DFT results

r2SCAN+rVV10 run on TiO2(101) (anatase, clean surface), surface Ti atom (bonded to 5 O, and to O of the adsorbate; 0.5 Å below the adsorbate-free surface's top heavy atom) beside the adsorbed product of the step MoO2Cl* → MoO2* + Cl* (earlier: MoO2Cl2 dissociates at its bond to Cl), coverage 0.86 per nm² (remark: the product may have lower forms) finished: length of the shortest titanium–oxygen bond = 1.80 Å, longest Ti–O bond length = 2.17 Å, surface–adsorbate Ti–O bond length = 1.99 Å